tetragonal (P42/nmc) ZrO2 with Co on 6.25% of the cation sites and compensating vacancies on 3.12% of the O sites, stress-free, one quasi-random Zr30Co2O62 cell by HSE06 (remark: not checked against measurements) → ε∞ (mean) 4.66
reaction Ti(CH2)* → Ti* + CH2* on Si-terminated C49-TiSi2(021) (axes a < c < b) by rev-vdW-DF2 (remark: the saddle has no imaginary mode on a rigid slab; an earlier saddle may be higher) → d(Ti–C) at the transition state for the bond being cleaved 2.96 Å, q_Bader(ads) at the TS -0.08 e, ZPE correction to Ea,fwd 0.01 eV
hexagonal Zr5Sn3 in P6_3/mcm, hexagonal, cell and coordinates from the r²SCAN meta-GGA by r2SCAN + Boltzmann transport with a constant relaxation time (remark: this method missed its lab check on Hall coefficients for a constant mean free path; a component's sign depends on the scattering that is assumed) → ordinary Hall coefficient for B ∥ a and ωcτ ≪ 1 at 295 K (RH < 0 for electrons) 1.21 ×10⁻¹⁰ m³/C, low-field ordinary Hall coefficient RH at 295 K for B ∥ c 15.6 ×10⁻¹⁰ m³/C, directional mean of the ordinary Hall coefficient for ωcτ ≪ 1 at 295 K (RH < 0 for electrons) 6.00 ×10⁻¹⁰ m³/C
α-cristobalite SiO2(101) with 4.9 single silanols per nm², C atom (bonded to H and 3 C; one of 3 alike) of intact adsorbed Al(iBu)3, coverage 0.61 per nm² by r2SCAN+rVV10 → bond distance R(C–H) 1.10 Å, smallest bonded C–C distance 1.53 Å, longest C–C bond length 1.54 Å, height above the topmost non-hydrogen atom of the adsorbate-free surface 3.0 Å
elementary step cyclo[CH2CH2CH2CHCH2CH2CHCH]* → 1,5-COD* + H* over Cu(111), cod: 1,5-cyclooctadiene by harmonic transition-state theory on r2SCAN+rVV10//rev-vdW-DF2 (remark: the same calculation in rev-vdW-DF2 missed its lab check on barriers) → log10 of the forward rate constant in s⁻¹ at 200 °C 7.7, log10 of the forward rate constant in s⁻¹ at 300 °C 8.7, log10 of the forward rate constant in s⁻¹ at 400 °C 9.4, base-10 logarithm of the per-site reverse rate constant in s⁻¹ at 300 °C and unit coverages 5.9
SiHF3 adsorbed on the Si-terminated Mo3Si(110) surface by rev-vdW-DF2 (remark: this method missed its lab check on binding energies) → adsorption free energy in the harmonic approximation at 200 °C and 10 Pa 0.44 eV, adsorption free energy in the harmonic approximation at 300 °C and 10 Pa 0.69 eV, adsorption free energy in the harmonic approximation at 400 °C and 10 Pa 0.94 eV
InGaZnO4 in the amorphous phase, Ga atom (bonded to 4 O; 2.68 Å from the defect) at interstitial H (charge -1; as a hydroxyl; nearest metals Ga at 2.4 Å, Ga at 2.5 Å, Ga at 2.7 Å, In at 2.8 Å and Ga at 2.9 Å) by LAK on r2SCAN geometries (remark: such values missed their lab check; a learned potential made the glass; it may ionize in a larger cell; metals trap two of the electrons, and in HSE06 such forms are almost never as stable as charge +1) → ⁷¹Ga quadrupolar coupling constant C_Q 20.8 MHz
C in Fd-3m, Li on C's site, charge +1, 2 unpaired electrons, Li relaxed off the site, no free-carrier scattering, 1e20 defects/cm³ by PBEsol (partly with r2SCAN force constants) + T-matrix and Boltzmann transport (remark: the same calculation in r2SCAN missed its lab check on dopants that give free carriers; leaves out scattering by the defect's spin or reorientation; from a small supercell, whose images affect the defect strongly; rough, as a distortion around the defect is nearly unstable) → average rate of phonon scattering by defects at 4 THz from bond-stiffness changes alone 0.84 ns⁻¹, average rate of phonon scattering by defects at 6 THz from bond-stiffness changes alone 29 ns⁻¹, average rate of phonon scattering by defects at 8 THz from bond-stiffness changes alone 32 ns⁻¹, average rate of phonon scattering by defects at 12 THz from bond-stiffness changes alone 140 ns⁻¹, average rate of phonon scattering by defects at 16 THz from bond-stiffness changes alone 150 ns⁻¹, average rate of phonon scattering by defects at 24 THz from bond-stiffness changes alone 120 ns⁻¹